First-principles data

Compound	Space group	Case	Theory	Remark	Result
hydroxylated α-cristobalite SiO2(101) (single silanols, 4.9 OH/nm²)	-	band of the Hf-O stretch of O bonded to Ga and Hf (mixed with the Ga-O stretch of O bonded to Ga and Hf; one mode per cell) at the reacting site after the step Ga-O-H* + HfCl4 → Ga-O-HfCl3* + HCl (earlier: GaMe3 binds at O-H and loses Me as CH4, then H2O replaces the grafted group's Me with OH, releasing CH4 (twice)), 1.6 nm² surface cell	PBEsol	such values missed their lab check in r2SCAN+rVV10; another conformer than in r2SCAN+rVV10; the product may have lower forms	ω_harm 915 cm^-1
4H-silicon carbide	P63mc	complex of a Si-on-C antisite defect and a Sc dopant on a Si site, 4H polytype, charge +3, Cs symmetry, local vibrational mode: the 3rd highest of 3, mostly of atoms other than the defect's Si, in a phonon gap	HSE06 at r2SCAN's lattice	its lab check passed, but had no case like this	harmonic vibrational wavenumber 652 cm^-1
[Hf(C2H4NO2)(OH)2(H2O)3]+ in water	-	pentagonal bipyramidal, singlet, ligand bound by 1 amine N and 1 carboxyl O; ligand, in any protonation state: glycinate	B3LYP-D4/C-PCM with 12 explicit outer waters	-	dav(Hf–O_carboxyl) 2.155 Å; ⟨r(Hf–N_amine)⟩ 2.376 Å; mean Hf–O(hydroxido) bond length 2.053 Å; average Hf–OH₂ bond length 2.243 Å; total number of HBs donated to the outer solvating waters 6; number of H-bonds accepted by the solute from the outer waters 4
orthorhombic ordered Mg0.5Zn0.5O	Pmc21	Co dopant on a Zn site, chemically ordered alloy	r2SCAN	-	nearest-neighbour Co–O distance, charge state +2 1.82 Å; magnitude of the Co displacement from its lattice site for defect charge +2 0.01 Å; nearest-neighbour Co–O distance, charge state +1 1.87 Å; magnitude of the Co displacement from its lattice site for defect charge +1 0.03 Å; nearest-neighbour Co–O distance, charge state 0 1.98 Å; magnitude of the Co displacement from its lattice site for defect charge 0 0.00 Å
Cl impurity at the coincidence interface of (111)-oriented Cu and (110)-oriented Mo	-	A = 1.11 nm² per solute, coincidence lattice of 10:8 surface meshes, azimuthal rotation 5.3°, Mo strained by 0.3% and -1.7%	RPBE	not checked against measurements; an idealized interface, with no sites tried inside the Mo	E_seg,min (from a bulk Cu substitutional site, negative if bound) -0.52 eV
bare tetragonal SrTiO3(001), TiO2-ended	-	ordered monolayer of the amine C6H7N (R-NH2 → RNH2*, R = phenyl), 4.95 molecules per nm², 3 per cell	optB88-vdW on rev-vdW-DF2 geometries	this kind of calculation missed its lab check; such changes were mostly too negative; not every molecule is bonded to the surface	Φ_coated − Φ_uncoated (step in E_vac at zero band bending) -1.49 eV
gaseous AsMe2(NEt2)	-	name: (diethylamino)dimethylarsine	binary-encounter-Bethe (BEB) theory on G0W0 levels//ωB97X-D3(BJ)	not checked against measurements	electron energy at the ionization cross section maximum 70 eV
the reaction IrF6* → IrF5* + F* on Ir(211) precovered with 3.7 Al per nm²	-	1.09 nm² cell	r2SCAN+rVV10//rev-vdW-DF2	the same calculation in rev-vdW-DF2 missed its lab check on clean surfaces' barriers; the surface itself rearranges; it may split as it lands	reaction barrier measured from the adsorbed reactant 0.05 eV
Zn on Ti's site in amorphous TiSi	-	mean over sites	r2SCAN	not checked against measurements; a learned potential made the glass; some hops end in hardly any well; only 2 sites gave a value; sites were chosen for an easy hop of the host's atom	Em into a neighbouring V_Ti 0.18 eV
gas-phase product complex Co(N(CH3)2)(CO)3·CH3CHCH2 from the protonolysis Co(CH2CHCH2)(CO)3 + HN(CH3)2	-	singlet state	ωB97X-V	-	overall charge on the first reactant's atoms by Hirshfeld (stockholder) partitioning 0.17 e
wurtzite ZnO alloyed with Na and Al at 8.33% and 8.33% of the cation sites, respectively	-	zero stress, one Zn40Na4Al4O48 SQS supercell, coherent switching path through the planar layered-hexagonal structure	HSE06 on r2SCAN+rVV10 geometries	-	calculated energy band gap (at the transition state) 2.70 eV
wurtzite-phase BeO	-	stress-free, lowest unconstrained path found for polarization reversal in 48 formula units	HSE06 on r2SCAN+rVV10 geometries	-	calculated energy band gap (at the transition state) 9.11 eV
gaseous Zr(SH)	-	name: (sulfanyl)zirconium	binary-encounter-Bethe (BEB) theory on Hartree-Fock orbitals with an ωB97M-V threshold	not checked against measurements; a ground state's spin is unsure	total electron-impact ionization cross section Q_ion(8 eV) 1.03 Å²; total electron-impact ionization cross section Q_ion(10 eV) 2.33 Å²; total electron-impact ionization cross section Q_ion(12 eV) 3.94 Å²; total electron-impact ionization cross section Q_ion(15 eV) 6.01 Å²; total electron-impact ionization cross section Q_ion(20 eV) 8.51 Å²; total electron-impact ionization cross section Q_ion(30 eV) 10.9 Å²
aqueous [Hf(C2H5O2)(OH)(H2O)6]²⁺ ion	-	dodecahedral, singlet, ligand bound by 1 alcohol O, protonated at alcohol O; ligand, in any protonation state: ethylene glycol	ωB97M-V/SMD//B3LYP-D4 with no outer waters	-	Wiberg bond index between Hf and the ligand alcohol O 0.90; Hf-OH bond order (Wiberg) 0.82; min. Hf–O(aqua) Wiberg bond order (WBO) 0.26; maximum Hf–OH₂ Wiberg bond index 0.34
clean (001) face of TiSi2 in the C54 structure	-	surface Ti atom (bonded to 8 Si, and to P of the adsorbate; 0.1 Å below the adsorbate-free surface's top heavy atom) beside intact adsorbed PCl3, areal coverage of 0.64 per square nanometer	r2SCAN ΔSCF on r2SCAN+rVV10 geometries	its lab check passed, but had no case like this; the thin slab distorts; the surface is metastable, as it has a lower form; its calibration, in a metal, may not carry over; at best metastable, as a reacted form is lower	Ti 2p3/2 core-level binding energy relative to EF (calibrated against one experimental peak) 453.41 eV
MFM capacitor at V = 0 (film: Pca21 Hf0.5Zr0.5O2 (001), both electrodes: W (110))	-	8 cation planes thick, ordered alloy, bcc W strained to fit the film, abrupt single-domain model, polarization counted from cubic fluorite, with W in place of all the outermost cations and 1 O added for each outermost cation at its top interface, polarized away from the top interface	LDA on r2SCAN+rVV10 geometries	not checked against measurements; the film became distorted at an interface	change in conduction band offset at the top electrode relative to the stoichiometric interface 0.86 eV
Al2O3(0001) (α phase, hydroxylated, terminal OH: 5.1 nm⁻², bridging OH: 5.1 nm⁻²)	-	B atom (in BCl2; bonded to 2 Cl, and to 2 O of the surface) of reacted BCl3 (split into BCl2 (on O) and Cl (on Al)), areal coverage of 0.73 per square nanometer	r2SCAN ΔSCF on r2SCAN+rVV10 geometries	not checked against measurements; other products may be lower	B 1s chemical shift referenced to the boron atom bonded to 3 Cl in the free BCl3 molecule -1.14 eV; initial-state term of ΔEB(B 1s) relative to B attached to 3 Cl in BCl3 gas -0.38 eV; final-state contribution to the B 1s core-level shift relative to B bonded to 3 Cl in gas-phase BCl3 -0.76 eV
zinc-blende SiGe	F-43m	Ni on Si's site, an ordered alloy, charge -1, spin 1/2, about Cs symmetry, nucleus: Ni with 4 Ge at 2.29 to 2.35 Å, part of the defect and with the most spin	r2SCAN on HSE06 geometries	transition-metal guests' couplings missed their lab check; not the lowest state that a search found; not HSE06's ground state; the orbital term is left out, and may be large	⁶¹Ni anisotropic hyperfine interaction constant b (A∥ = a + 2b) 29.5 MHz
β-ZrF4(100) with one extra ZrF4 unit	-	reaction Zr* + 4 F* + 2 CF3COOH(g) → ZrF2(CF3COO)2(g) + 2 HF(g) at the added Zr atom (originally bonded to 6 F), 1.54 nm² supercell	r2SCAN+rVV10	this method missed its lab check on which materials etch	overall energy of reaction per atom etched 2.47 eV
HfO2	Pca21	C on O's site next to Sr on Hf's site, charge +1, at a 3-fold site of O, C1 symmetry, local vibrational mode: the 2nd highest of 2, an asymmetric O-C-O stretch	HSE06 at r2SCAN's lattice	its lab check passed, but had no case like this	harmonic vibrational wavenumber 1034 cm^-1
cubic silicon	Fd-3m	In at an Si lattice site, negative Frank partial (vacancy type),, Burgers vector 1/3⟨111⟩, line along ⟨110⟩, fault plane (111), core structure: 5/7 ring, with every atom fourfold, one defect per 15.4 Å of line	dielectric-dependent r2SCAN hybrid on r2SCAN geometries	the same calculation in r2SCAN missed its lab check	defect–dislocation binding energy at midgap EF, q = +1 at the core and q = -1 in the bulk, positive for attraction 1.06 eV
zincblende gallium phosphide	F-43m	Pt interstitial	r2SCAN	-	Bader charge on Pt for defect charge state q = +2 -0.47 e; Bader charge on Pt for defect charge state q = +1 -0.51 e; Bader charge on Pt for defect charge state q = 0 -0.58 e
aqueous oxidation of the Si-H bond of SiH2(GeH3)-H (a SiGe cluster model) by H2O2 with HF	-	alternative pathway (not the lowest found), one-step oxidation, +3 explicit H2O, 1 M etchant preassociated	LC-ωPBE-D3(BJ)/SMD//B3LYP-D4	this method missed its lab check	largest free energy barrier at 25 °C measured from the reactants or any preceding minimum 183.3 kJ mol⁻¹
amorphous In-Ga-Zn oxide (In:Ga:Zn = 4:1:1)	-	In atom (with a share of the trapped electrons; neighbours O at 2.15, 2.16, 2.21, 2.21 and 2.32 Å; nearest metal In at 2.96 Å; 2.12 Å from the defect) at an O vacancy (charge 0; the missing O was bonded to 4 In; nearest metals In at 1.8 Å, In at 2.1 Å, In at 2.2 Å, In at 2.8 Å and In at 3.5 Å)	HSE06 ΔSCF on r2SCAN geometries	not checked against measurements; a learned potential made the glass; includes a lasting rearrangement of the glass	In 3d core-level shift (CLS) from the mean In binding energy in the pristine film -0.30 eV